Computed values

| Compound | Space group | Functional | Remark | Result |
|---|---|---|---|---|
| BNiRh | F-43m, cubic | r²SCAN | - | R(450 nm) 47 %; R(550 nm) 55 %; R(633 nm) 67 %; R(650 nm) 67 % |
| MnTe2Zr6 | P-62m, hexagonal | r²SCAN | - | zirconium 4d density of states at the Fermi energy per eV per zirconium atom 0.70; manganese 3d density of states at the Fermi energy per eV per manganese atom 0.56; tellurium 5s density of states at the Fermi energy per eV per tellurium atom 0.007; tellurium 5p density of states at the Fermi energy per eV per tellurium atom 0.048 |
| K7SrY2B15O30 | R32 | r²SCAN | - | ΔE(VB1–VB2) 0.00 eV |
| CuMg3PdRhY3 | P-6, hexagonal | r²SCAN | - | heat of formation -0.53 eV atom⁻¹ |
| Al3AuTi2 | P63/mmc, hexagonal | r²SCAN | - | mean Ti Bader volume 13.0 Å3; mean Au Bader volume 31.3 Å3; mean Al Bader volume 13.0 Å3 |
| Ag5Zn4 | I4/mmm, tetragonal | r²SCAN | - | ε″ (interband, 0.5 eV) 55; ε″ (interband, 0.75 eV) 49; ε″ (interband, 1 eV) 27; ε″ (interband, 1.25 eV) 9.8; ε″ (interband, 1.5 eV) 5.9; ε″ (interband, 2 eV) 6.9 |
| Ge4La3Ni2Pt2 | Immm, orthorhombic | r²SCAN | - | occupation n_5d per Pt atom 9.0; occupied Pt 5d band center relative to the Fermi level -3.50 eV; occupation n_4s per Ge atom 1.4; occupied Ge 4s band center relative to the Fermi level -8.93 eV; occupation n_4p per Ge atom 3.0; occupied Ge 4p band center relative to the Fermi level -3.01 eV |
| monoclinic Cr5Te8 | - | r2SCAN+rVV10 | - | magnitude of ms(Te) with SOC 0.20 μ_B; net spin magnetic moment including spin–orbit interaction 14.63 μB per formula unit |
| BaGaRh2Sn | I4mm, tetragonal | r²SCAN | metallic, and in good metals electrons carry most of the heat | K/G 1.73; speed of sound (longitudinal) 3.74 km/s; S-wave velocity VS 2.14 km/s; mean sound velocity vm 2.37 km/s; T_Debye 250 K; κph,min 0.56 W/(m K) |
| Ag2MnS4Sr | I-42m, tetragonal | r²SCAN | - | maximum ρλ over the transport axes 84.9 ×10⁻¹⁶ Ω m²; degree of transport spin polarisation 5 % |
| C25H20Cl4O8S4Si | I-4 | r2SCAN+rVV10 shifted to the HSE06 gap | - | refractive index n (λ → ∞) 1.77; electronic part of the relative permittivity (εel) 3.15; optical constant n at 589 nm 1.82; optical birefringence (λ → ∞) 0.004; refractive-index anisotropy at 589 nm 0.010; Abbe number 23 |
| YInSn2 | I4/mmm | r²SCAN | - | average Bader charge of Y 1.49 e; average Bader charge of In -0.28 e; average Bader charge of Sn -0.61 e |